Task: estimate the LC-ωPBE-D3(BJ)/SMD//B3LYP-D4 result for hydrolytic cleavage of the indium–nitrogen bond of the InN model compound In(NH2)2(NH3)-NHIn(NH2)2(NH3) by H3O⁺ in aqueous acid (3 further explicit waters, etchant at 1 mol/L, hydrolysis) (remark: this method missed its lab check; the metal has fewer neighbors than in many solids, so may react far more easily than its film; the metal may hold too few waters; ωB97M-V's barriers on metals are below measured ones; forms with a further bridge, which can be much lower, were left out).
Answer: activation free energy at 25 °C (largest rise from the reactants or any earlier minimum) 79.1 kJ mol⁻¹ and log₁₀(k_TST/s⁻¹) per bond (25 °C, [etchant] = 1 M) -1.1

Task: estimate the PBEsol result for the band of the O-H stretch of OH bonded to Si (one mode per cell) at the reacting site before the step O-SiMe3* + AlMe2(OiPr) → O-AlMe(OiPr)* + SiMe4 (earlier: SiMe3(NMe2) binds at O-H and loses NMe2 as HNMe2) on α-cristobalite SiO2(101) with 4.9 single silanols per nm² (1.6 nm² cell) (remark: not checked against measurements; rough, from few k-points).
Answer: infrared band strength per cell, summed over the two in-plane axes 250 km/mol

Task: estimate the optB88-vdW//rev-vdW-DF2 result for the surface reaction Al(CH2CHCH2)* ⟶ Al* + CH2CHCH2* over aluminum-terminated NiAl (100) (remark: the same calculation in rev-vdW-DF2 missed its lab check; the saddle has no imaginary mode on a rigid slab; the barrier may be too low, as DFT didn't follow the whole path).
Answer: energy barrier for the surface reaction from the adsorbed initial state 0.25 eV

Q: What does rev-vdW-DF2//r2SCAN+rVV10 give for NF3 adsorbed on hydroxylated bixbyite In2O3(111), with 3.4 bridging OH per nm² (coverage 0.56 per nm², intact) (remark: not checked against measurements; at best metastable, as a reacted form is lower in r2SCAN+rVV10)?
A: The Ead (negative values indicate attraction to the surface) is -0.24 eV.

Q: What does HSE06+rVV10 on r2SCAN+rVV10 geometries give for single Cs atom on freestanding pristine monolayer InSe (remark: not checked against measurements)?
A: The energy barrier for passing through the monolayer from the landing site is 2.99 eV.

Q: What does r2SCAN ΔSCF on HSE06 geometries give for a Si atom (bonded to 2 O at 1.66 Å, 1 C at 1.89 Å and 1 Si at 2.50 Å; 1.4 Å from the defect's centre; 1.2 Å into the amorphous SiO2 from the interface at the C face (000-1) of 4H-SiC) at an O vacancy (charge 0; 1.7 Å into the amorphous SiO2 from the interface at the C face (000-1) of 4H-SiC) in a stack of SiO2 on the {0001} faces of 4H-SiC (structural model 3) (remark: atoms' shifts narrowly missed their lab check; one small model of the interface; the frozen core made Si's shifts 12% too large in test molecules)?
A: The XPS binding-energy shift of Si 2p from the same atom's defect-free value is -0.66 eV.

Q: What does HSE06 (relaxed in HSE06) give for interstitial H in amorphous In-La-O with an In/La atomic ratio of 5/1 (mean over sites) (remark: a learned potential made the glass; not checked against measurements)?
A: The lowest single-hop oxygen-to-oxygen proton migration barrier, charge +1 is 0.65 eV and the Ea,min of a single metal-to-metal H hop, q = -1 is 0.56 eV.

Q: What does harmonic transition-state theory on RPBE//rev-vdW-DF2 give for the surface reaction HCOOH(ads) → HCOO(ads) + H(ads) on Cp-covered Ir(211) (1.6 Cp nm⁻²) (1.82 nm² cell) (remark: any barrier to entering the layer is left out)?
A: The base-10 logarithm of the reaction probability per incident gas molecule at 300 °C, if not blocked by the layer is -1.0.

Q: What does HSE06 ΔSCF on r2SCAN+rVV10 geometries give for a C atom (in C8H25N4Sn; bonded to 3 H and N; 1.7 Å above the adsorbate-free surface's top heavy atom; one of 6 alike) of reacted Sn(NMe2)4 (turned into C8H25N4Sn (with H from the slab, on Hf and N)) on HfO2(001) (monoclinic, aminated, 3.8 bridging NH2 + 3.8 bridging OH per nm²) (coverage 0.95 per nm²) (remark: its lab check passed, but had no case like this; the surface is metastable, as it has a lower form; other products may be lower)?
A: The C 1s BE (vs. E_vac of the adsorbate-free surface, one-point calibration to experiment) is 289.67 eV.

Q: What does RPBE on rescaled r2SCAN geometries give for one boron atom introduced into the amorphous Ru50Ta50 structure (in one cell, at the highest saddle of the easiest endless path, with nearby atoms Ru 2.05, Ru 2.07, Ta 2.21, Ta 2.22, Ru 2.50, Ta 2.51, Ta 2.70 Å away, without zero-point energy) (remark: not checked against measurements; one hop may have a higher saddle; an unconverged hop may be higher; a learned potential made the glass)?
A: The E_perm per atom vs. α-rhombohedral B is 0.67 eV and the Ea for diffusion is 1.83 eV.

Q: What does PBEsol ΔSCF on r2SCAN+rVV10 geometries give for a C atom (in C9H21O3Ti; bonded to 3 H and C; one of 6 alike) of the adsorbed product of the step O-H* + Ti(OiPr)4 → O-Ti(OiPr)3* + iPrOH on non-crystalline Ta2O5 carrying 4.7 OH per nm² of surface (coverage 0.79 per nm²) (remark: its lab check passed, but had no case like this; one small patch, and a learned potential made the glass; the surface is metastable, as it has a lower form; the product may have lower forms)?
A: The C 1s BE (vs. E_vac of the adsorbate-free surface, one-point calibration to experiment) is 289.45 eV.

Task: estimate the r²SCAN result for substitutional Si on the Co site at the CSL interface of B20-type CoSi(001) against O-terminated α-quartz SiO2(0001) (substituting for Co 1.3 Å from the interface plane, one antisite atom per 1.54 nm², matched at 8:7 surface cells, rotated by 0°, SiO2 strained by 2.9% and 1.8%) (remark: not checked against measurements; an idealized interface, with no sites tried inside the SiO2; the partner has distorted; r2SCAN probably overstates its magnetism; the host has moments that may be an artifact; the interface was relaxed in a higher electronic state).
Answer: solute binding energy relative to a substitutional site in bulk CoSi, negative if bound -2.42 eV

Q: What does HSE06 give for the H–Zn complex (H_i–Zn_Sn) in rutile tin(IV) oxide (charge 0, spin 1/2, about C1 symmetry, nucleus: Sn with 6 O at 2.01 to 2.07 Å, 4.72 Å from the atom with the most spin)?
A: The atomic spin population (Voronoi partitioning) is 0.000 electrons.

Q: What does RPBE on r2SCAN geometries give for Fe migration by the vacancy mechanism in NbSi2 in P6222 (on Nb's site, paired with a vacancy of Nb)?
A: The transition-state iron magnetic moment is 0.95 μ_B.

Task: estimate the binary-encounter-Bethe (BEB) theory on G0W0 levels//ωB97X-D3(BJ) result for gaseous Mo(NtBu)Me2 (name: (tert-butylimido)dimethylmolybdenum) (remark: not checked against measurements).
Answer: electron-impact ionisation rate coefficient for Maxwellian electrons at kT = 2 eV 1.1e-15 m³/s, electron-impact ionisation rate coefficient for Maxwellian electrons at kT = 3 eV 7.3e-15 m³/s, electron-impact ionisation rate coefficient for Maxwellian electrons at kT = 5 eV 4.2e-14 m³/s and electron-impact ionisation rate coefficient for Maxwellian electrons at kT = 10 eV 2e-13 m³/s

Task: estimate the r²SCAN result for an O atom (bonded to 2 Ga and 1 Zn; 3.97 Å from the defect) at an O vacancy (charge +2; the missing O was bonded to 3 Ga; nearest metals Ga at 1.8 Å, Ga at 1.8 Å, Ga at 2.3 Å, Zn at 3.3 Å and Zn at 3.4 Å) in amorphous GaZnO_x (Ga/Zn = 1/1) (remark: such values missed their lab check; a learned potential made the glass; includes a lasting rearrangement of the glass).
Answer: ¹⁷O C_Q 4.50 MHz and EFG asymmetry parameter η 0.59

Task: estimate the PBEsol ΔSCF on r2SCAN+rVV10 geometries result for a Br atom (bonded to Ti, and to 2 Rh of the surface; one of 2 alike) of intact adsorbed TiBr4 on clean Rh(111) surface (coverage 1.01 per nm²) (remark: not checked against measurements; partly dissociated, with a bond stretched by over 18%).
Answer: BE(Br 3d5/2) + Φ(adsorbate-free surface) − BE(Br 3d5/2, Br bonded to Ti in TiBr4 gas) -1.65 eV

Q: What does r²SCAN give for Al3Sc (scandium trialuminide) in Pm-3m, #221 (L12 structure, in biaxial tension in (100), equal strains in the plane, free along its normal) (remark: past the first instability in r2SCAN)?
A: The energy relative to the unstrained crystal at 10% in-plane biaxial strain is 173.4 meV/atom, the energy relative to the unstrained crystal at 10.5% in-plane biaxial strain is 187.0 meV/atom, the energy relative to the unstrained crystal at 11% in-plane biaxial strain is 199.4 meV/atom and the energy relative to the unstrained crystal at 12% in-plane biaxial strain is 217.9 meV/atom.

Task: estimate the r2SCAN on HSE06 geometries result for Cr on C's site in C in Fd-3m (charge -1, spin 1/2, about D2d symmetry, nucleus: Cr with 12 C at 1.78 to 2.57 Å, part of the defect and with the most spin) (remark: transition-metal guests' couplings missed their lab check; the orbital term is left out, and may be large; in a test radical the isotropic part was over 25% off the all-electron value).
Answer: b(⁵³Cr) (hyperfine convention A∥ = a_iso + 2b) -20.3 MHz

Task: estimate the r2SCAN with half a core hole result for an O atom (neighbours Ga at 1.90 Å (which has 5 O), Ga at 1.99 Å (4 O), In at 2.13 Å (6 O), In at 2.43 Å (6 O); 2.79 Å from the defect) at an O vacancy (charge +2; the missing O was bonded to 1 In and 2 Ga; nearest metals Ga at 2.3 Å, Ga at 2.4 Å, In at 2.4 Å, Ga at 3.1 Å and Ga at 3.1 Å) in amorphous InGaO_x (In/Ga = 2/1) (1 eV broadening, energy scale calibrated to ZnO's measured peak) (remark: such values missed their lab check; a learned potential made the glass; the structure isn't a minimum in HSE06; includes a lasting rearrangement of the glass).
Answer: photon energy at which the O K-edge absorption cross section first reaches 0.25 Mb 531.33 eV, normalized first moment of the O K-edge XAS spectrum over 528–548 eV 539.00 eV, oxygen K-edge absorption peak energy (1st of 4 peaks) 532.7 eV, hν at the 2nd of 4 O K-edge absorption maxima 534.4 eV, O K-edge absorption peak energy (3rd of 4 peaks) 540.8 eV and O K-edge XANES peak energy (peak 4 of 4) 544.7 eV

Task: estimate the r2SCAN+rVV10 with HSE06 band edges result for interstitial P (P_i) in galena (lead monosulfide) (remark: a lower state may be missing; a further charge may be stable; this method missed its lab check).
Answer: maximum stable charge state, q_max 3 e and q_min (lowest stable charge state) -1 e

Task: estimate the HSE06 result for regular Zn–O bond near the interface between amorphous InGaZn4O7 and amorphous HfO2 on top of it (1.9 Å into the amorphous InGaZn4O7 from interface 2, total charge 0, reaction: Zn-O + H2O → Zn-OH + H-O) (remark: one path at one site in one model; the top is that of the reactants' approach, before the bond breaks; not checked against measurements).
Answer: activation energy of the forward reaction 0.82 eV and energy of the transition state relative to the final state 0.36 eV

Task: estimate the HSE06 ΔSCF on r2SCAN geometries result for an O atom (of a hydroxyl; neighbours In at 2.14 Å (which has 5 O), In at 2.18 Å (6 O), In at 2.59 Å (6 O); H at 1.003 Å; 1.0 Å from the defect) at interstitial H (charge -1; as a hydroxyl; nearest metals In at 2.6 Å, In at 2.6 Å, In at 2.6 Å, Ga at 2.7 Å and Zn at 2.9 Å) in amorphous multicomponent oxide with In, Ga and Zn cations in a mole ratio of 5:1:6 (remark: a learned potential made the glass; it may ionize in a larger cell; metals trap two of the electrons, and in HSE06 such forms are almost never as stable as charge +1; includes a lasting rearrangement of the glass; without the cell's charged background, about 0.2 eV higher per unit of positive charge).
Answer: O 1s core-level shift (CLS) from the mean O binding energy in the pristine film 1.18 eV

Task: estimate the RPBE on rescaled r2SCAN geometries result for the Ir-C pair (Ir on Cu's site and interstitial C) in Cu in Fm-3m (108-site supercell) (remark: not checked against measurements; only an order of magnitude, with no vibrational entropy).
Answer: log₁₀ K_pair at 100 °C (dilute-limit equilibrium ratio of pair concentration to the product of isolated-solute concentrations, all per host atom) 8.4 and log₁₀ K_pair at 400 °C (dilute-limit equilibrium ratio of pair concentration to the product of isolated-solute concentrations, all per host atom) 5.0

Q: What does r2SCAN+rVV10 give for the band of the antisymmetric N-H stretch of hydrogen-bonded NH2 bonded to Ru and Si (one mode per cell) at the reacting site after the step Ru(dmbd)(CO)3 → Ru(dmbd)(CO)2* + CO (dmbd = 2,3-dimethylbutadiene) on β-Si3N4(0001) functionalized with NH2 at 6.0/nm² and NH at 6.0/nm² (1.5 nm² cell) (remark: such values missed their lab check in r2SCAN+rVV10; the product may have lower forms)?
A: The ω_harm is 3481 cm^-1 and the harmonic frequency of the deuterated isotopologue (D replacing H) is 2553 cm^-1.

Q: What does r2SCAN+rVV10 with HSE06 band edges give for Mo on Cd's site in Mg3CdTe4 in P-43m (an ordered alloy, in the growth that favours it most, with chemical potentials relative to the elements of -0.03 eV for Mo and -0.54 eV for Cd) (remark: an unsure finite-size correction; not checked against measurements)?
A: The defect formation energy ΔHD,q (q = +3, EF = EV) is 1.43 eV.

Task: estimate the r²SCAN result for an O atom (bonded to 3 In and 1 Zn; 2.88 Å from the defect) at an O vacancy holding one H (charge +1; as H on metal; the missing O was bonded to 3 In and 1 Zn; nearest metals In at 2.2 Å, In at 2.3 Å, Zn at 2.7 Å, In at 2.7 Å and Zn at 3.6 Å) in amorphous multicomponent oxide with In, Ga and Zn cations in a mole ratio of 10:1:1 (remark: not checked against measurements; a learned potential made the glass; without the cell's charged background, about 0.2 eV higher per unit of positive charge; with the core hole its sign may differ).
Answer: initial-state contribution to the O 1s binding energy shift from the average over O atoms in the defect-free film 0.24 eV and O 1s binding energy shift without final-state effects, relative to the same atom in the absence of the defect 0.01 eV

Q: What does PBEsol ΔSCF on r2SCAN+rVV10 geometries give for a Co atom (in C5H5Co; bonded to 5 C, and to 4 Mo of the surface) of the adsorbed product of the step CoCp2 → Co(C5H5)* + C5H5* on clean Mo(110) surface (coverage 0.89 per nm²) (remark: not checked against measurements; the product may have lower forms; less sure for a transition metal in a compound)?
A: The core-level Co 2p3/2 binding-energy shift (relative to Co bonded to 7 C in gaseous CoCp(CO)2, after adding the adsorbate-free surface's work function) is -3.06 eV.

Task: estimate the ωB97X-D3(BJ) result for the protonolysis reaction CoCl2(g) + HCOOH(g) → Co(HCOO)Cl(g) + HCl(g).
Answer: ΔrS(298 K, 1 bar) -10.5 J/(mol K) and reaction zero-point energy change ΔE_ZPE -12.0 kJ mol⁻¹

Q: What does HSE06 give for a Ge dangling bond (backed by two Ge and one Si) with added OH near the interface of SiO2 on relaxed Si0.25Ge0.75(001) (0.5 Å into the Si0.25Ge0.75 from interface 2) (remark: one site in one model; the site was built around H, so may be tight; a lower structure may be missing; not checked against measurements)?
A: The binding energy with respect to a gas-phase OH radical, positive when bound, with charge q = 0 before and after is 3.69 eV, the Eb(OH) relative to the isolated OH radical, Eb > 0 if bound, EF = EV of Si0.25Ge0.75 is 3.69 eV, the E_bind (gas-phase OH radical reference, >0 = bound), EF at midgap of Si0.25Ge0.75 is 3.61 eV and the E_bind (> 0 for bound) with respect to free OH•, EF at CBM(Si0.25Ge0.75) is 3.20 eV.

Q: What does r²SCAN give for a normal near-interface Si-Si bond with N introduced at the site in model 2 of the SiO2/Si(001) stack (1.9 Å into the Si from interface 1) (remark: one site in one model; not checked against measurements)?
A: The Eb(N) at constant q = 0 (vs. free N atom, Eb > 0 means bound) is 5.76 eV.

Task: estimate the LAK on r2SCAN geometries result for an O atom (bonded to 1 In and 3 Zn; 3.13 Å from the defect) at an O vacancy holding one H (charge -1; as H on metal; the missing O was bonded to 1 In and 3 Zn; nearest metals Zn at 1.5 Å, Zn at 1.9 Å, In at 2.2 Å, Zn at 2.7 Å and Zn at 2.9 Å) in amorphous InZnO_x (In/Zn = 1/3) (remark: such values missed their lab check; a learned potential made the glass; it may ionize in a larger cell; metals trap two of the electrons, and in HSE06 such forms are almost never as stable as charge +1; the sign means little, as η is near 1).
Answer: ¹⁷O C_Q -2.49 MHz